r2SCAN+rVV10 gives Tl3BiPu2Te6 (C2/m) an energy above the convex hull of 6 meV/atom, a cohesive energy (E_coh) of 3.47 eV per atom, a mass density of 8.12 g/cm3 and a ΔHf (incl. SOC) of -0.735 eV per atom. DFT-r2SCAN predicts that tetragonal V₂CrRh (P4/mmm, no. 123) has a heat of formation of -0.24 eV per atom. r2SCAN+U predicts that tetragonal BaAc₂Mn₂O₇ (I4/mmm, no. 139) has a mean net atomic charge of Ba from Bader analysis of 1.58 e, a mean net atomic charge of Mn from Bader analysis of 1.76 e, a mean net atomic charge of Ac from Bader analysis of 2.23 e and a mean net atomic charge of O from Bader analysis of -1.36 e. r2SCAN+U gives tetragonal Li₂NiZrO₄ (I4̄m2, no. 119) a separation of the two highest valence bands in the VBM spin channel of 0.09 eV.